DFT (r2SCAN) run on Na2RuTaO6 (space group R-3) finished: theoretical electronic band gap = 1.1 eV
r2SCAN+rVV10 run on monoclinic Rb3CuSnO5 (space group P2_1/m, #11) finished: bulk modulus B = 40 GPa
r2SCAN+rVV10 run on orthorhombic LiBeN (space group Pmn2_1, #31) finished: bulk modulus B = 112 GPa
DFT (r2SCAN) run on Na2BC3N3 (space group P-62m) finished: crystallographic density Dx = 1.78 g/cm^3, decomposition energy (negative if stable) = 447 meV atom⁻¹, atomization energy per atom = 5.24 eV atom⁻¹